Calculated properties

We ran MACE-MPA-0 (machine-learned potential) on ZrCuPb2 [P4/nmm] (+2.4% biaxial strain in the (001) plane) and found that its volume is 22.4 Å³ per atom. When tetradymite-type Sb2SeTe2 is calculated with MACE-MPA-0+D3(BJ) (machine-learned potential), the lowest optical phonon at the zone centre (negative if imaginary) is 53.38 cm⁻¹.